First-principles data

amorphous ZrF4, reaction Zr(CH3)3* + F* + Al(CH3)3(g) → Zr(CH3)4* + AlF(CH3)2(g) at a top Zr atom (originally bonded to 6 F), 1.39 nm² cell; r2SCAN+rVV10 (remark: not checked against measurements; one site of one small amorphous model); reaction energy of the ligand's uptake 1.64 eV
AgCl(100), reaction Ag* + Cl* + C2H6(g) → Ag(C2H5)* + HCl(g) at a top Ag atom (originally bonded to 4 Cl), 1.81 nm² cell; r2SCAN+rVV10 (remark: not checked against measurements; a state may be metastable; the whole slab distorted, so it may not be the real surface); reaction energy of the ligand's uptake 1.97 eV
(110) facet of MgF2, reaction Mg* + PEt3(g) → Mg(PEt3)* at a top Mg atom (originally bonded to 5 F), 1.58 nm² surface cell; r2SCAN+rVV10 (remark: not checked against measurements); reaction energy of the ligand's uptake -1.69 eV
rutile SnO2(110) fluorinated to a coverage of 9.3 F atoms/nm², reaction Sn(Me2amd)2* + F* + H(Me2amd)(g) → Sn(Me2amd)3* + HF(g) (Me2amd = N,N'-dimethylacetamidinate) at a top Sn atom (originally bonded to 5 O and 1 F), 1.29 nm² surface cell; RPBE//r2SCAN+rVV10 (remark: not checked against measurements; a state may be metastable; crowded by its periodic images; sensitive to the slab's thickness); reaction energy of the ligand's uptake 1.51 eV
(111) facet of CdF2, reaction Cd(NMe2)* + F* + HNMe2(g) → Cd(NMe2)2* + HF(g) at a top Cd atom (originally bonded to 7 F), 1.50 nm² surface cell; rev-vdW-DF2//r2SCAN+rVV10 (remark: not checked against measurements; a state may be metastable); reaction energy of the ligand's uptake 1.01 eV
hexacoordinate site on the (01-12) face of GaF3, reaction Ga(OCH3)2* + F* + CH3OH(g) → Ga(OCH3)3* + HF(g) at a top Ga atom (originally bonded to 6 F), 2.01 nm² surface cell; r2SCAN+rVV10 (remark: not checked against measurements; a state may be metastable); reaction energy of the ligand's uptake 0.36 eV
(01-12) facet of InF3, reaction In* + THF(g) → In(THF)* at a top In atom (originally bonded to 6 F), 1.17 nm² surface cell; RPBE//r2SCAN+rVV10 (remark: not checked against measurements); reaction energy of the ligand's uptake -0.19 eV
amorphous SiO2 with 1.4 free OH per nm², reaction Si(acnac)* + Hacnac(g) → Si(acnac)2* + H* (on O) (acnac = 4-iminopent-2-en-2-olate) at a top Si atom (originally bonded to 4 O), 1.45 nm² cell; RPBE//r2SCAN+rVV10 (remark: not checked against measurements; a state may be metastable; another Si also takes a fifth neighbour, which the equation doesn't show; one patch of a glass that a learned potential made; the site is in a strained three-membered ring; the surface is metastable, as it has a lower form); reaction energy of the ligand's uptake -0.09 eV
fluorinated (-111) surface of monoclinic ZrO2 with 18.0 F atoms per nm², reaction Zr(CH3COO)3* + F* + CH3COOH(g) → Zr(CH3COO)4* + HF(g) at a top Zr atom (originally bonded to 6 F; already out on the surface, 6.4 Å from its lattice site), restructured surface, 1.33 nm² supercell; RPBE//r2SCAN+rVV10 (remark: not checked against measurements; includes a rearrangement of the surface; the surface has many rebuilt forms, and lower ones may exist; the surface is metastable, as it has a lower form); reaction energy of the ligand's uptake 0.51 eV
Cl-covered GaN(0001) having three Cl atoms for each four uppermost Ga, reaction Ga(tfac)* + Cl* + Htfac(g) → Ga(tfac)2* + HCl(g) (tfac = trifluoroacetylacetonate) at a top Ga atom (originally bonded to 3 N and 2 Cl), 1.05 nm² surface cell; RPBE//r2SCAN+rVV10 (remark: not checked against measurements; a state may be metastable; crowded by its periodic images; the polar slab has an unscreened field); reaction energy of the ligand's uptake 2.28 eV
(111) facet of CaF2, reaction CaBr* + F* + HBr(g) → CaBr2* + HF(g) at a top Ca atom (originally bonded to 7 F), 1.52 nm² surface cell; RPBE//r2SCAN+rVV10 (remark: not checked against measurements; a state may be metastable); reaction energy of the ligand's uptake 0.13 eV
alpha-PdCl2(110), reaction Pd* + Cl* + CF3COOH(g) → Pd(CF3COO)* + HCl(g) at a top Pd atom (originally bonded to 4 Cl), 1.55 nm² surface cell; rev-vdW-DF2//r2SCAN+rVV10 (remark: not checked against measurements); reaction energy of the ligand's uptake 0.60 eV
(111) facet of SrF2, reaction Sr* + NH3(g) → Sr(NH3)* at a top Sr atom (originally bonded to 7 F), 1.29 nm² surface cell; rev-vdW-DF2//r2SCAN+rVV10 (remark: not checked against measurements); reaction energy of the ligand's uptake -0.51 eV
fluorinated α-Al2O3 (0001) surface with an F coverage of 10.2 nm⁻², reaction Al(CH3COO)2* + F* + CH3COOH(g) → Al(CH3COO)3* + HF(g) at a top Al atom (originally bonded to 3 F and 3 O), restructured surface, 1.37 nm² supercell; r2SCAN+rVV10 (remark: not checked against measurements; the surface has many rebuilt forms, and lower ones may exist); reaction energy of the ligand's uptake 0.13 eV
(10-14) facet of MnCl2, reaction Mn(NH2)* + Cl* + NH3(g) → Mn(NH2)2* + HCl(g) at a top Mn atom (originally bonded to 5 Cl), 1.58 nm² surface cell; ωB97M-V//r2SCAN+rVV10 (remark: not checked against measurements); reaction energy of the ligand's uptake 1.05 eV
(101) facet of ZnF2, reaction Zn* + F* + Hhfac(g) → Zn(hfac)* + HF(g) at a top Zn atom (originally bonded to 5 F), 1.32 nm² surface cell; HSE06-D3(BJ)//r2SCAN+rVV10 (remark: not checked against measurements); reaction energy of the ligand's uptake -0.51 eV
α-AlF3(01-12) plus one AlF3 unit, reaction Al* + F* + CF3COOH(g) → Al(CF3COO)* + HF(g) at the added Al atom (originally bonded to 5 F), 1.92 nm² surface cell; ωB97M-V//r2SCAN+rVV10 (remark: not checked against measurements; a state may be metastable); reaction energy of the ligand's uptake -0.23 eV
MgCl2(10-14), reaction Mg(CNCH3)* + CNCH3(g) → Mg(CNCH3)2* at a top Mg atom (originally bonded to 5 Cl), 1.56 nm² cell; rev-vdW-DF2//r2SCAN+rVV10 (remark: not checked against measurements; a state may be metastable); reaction energy of the ligand's uptake -0.44 eV
(10-10) facet of LaCl3, reaction La* + Cl* + iPrOH(g) → La(OiPr)* + HCl(g) at a top La atom (originally bonded to 8 Cl), 1.96 nm² surface cell; RPBE//r2SCAN+rVV10 (remark: not checked against measurements); reaction energy of the ligand's uptake 0.79 eV
Ni(111) slab with an adatom, reaction Ni(PF3)3* + PF3(g) → Ni(PF3)4* at the added Ni atom (originally bonded to 3 Ni), 1.30 nm² surface cell; RPBE//r2SCAN+rVV10 (remark: not checked against measurements; a state may be metastable); reaction energy of the ligand's uptake 0.01 eV
(01-12) CrF3 at the fivefold site, reaction CrCl2* + F* + SiCl4(g) → CrCl3* + SiFCl3(g) at a top Cr atom (originally bonded to 5 F), 1.27 nm² surface cell; rev-vdW-DF2//r2SCAN+rVV10 (remark: not checked against measurements; a state may be metastable; its electronic state is in doubt); reaction energy of the ligand's uptake 0.05 eV
β-Si3N4(0001) at a coverage of 6.0 F nm⁻² plus 6.0 NH nm⁻², reaction Si* + F* + Hdmae(g) → Si(dmae)* + HF(g) (dmae = 2-dimethylaminoethoxide) at a top Si atom (originally bonded to 3 N and 1 F), 1.50 nm² surface cell; ωB97M-V//r2SCAN+rVV10 (remark: not checked against measurements); reaction energy of the ligand's uptake 0.01 eV
(-111) facet of HfF4, reaction Hf(CH3)2* + F* + Al(CH3)3(g) → Hf(CH3)3* + AlF(CH3)2(g) at a top Hf atom (originally bonded to 6 F), 1.78 nm² surface cell; rev-vdW-DF2//r2SCAN+rVV10 (remark: not checked against measurements); reaction energy of the ligand's uptake 0.83 eV
(001) facet of CuCl2, reaction Cu(CNCH3)* + CNCH3(g) → Cu(CNCH3)2* at a top Cu atom (originally bonded to 4 Cl), 1.67 nm² surface cell; r2SCAN+rVV10 (remark: not checked against measurements; a lower magnetic state may exist; a state may be metastable; a structure isn't fully relaxed; another spin state is close in energy; includes a change of distant moments; its electronic state is in doubt); reaction energy of the ligand's uptake -0.74 eV